At the DFT (PBEsol) level, LaBi3O8 [Cm] (+4.5% biaxial strain in the (100) plane, other dimensions held) shows a CBM effective mass of 1.79 m_e.
According to LAK, BaCaZr2O6 [P4/mmm] (on the lattice of SrCaZr2O6) has a CBM effective mass of 0.54 m_e.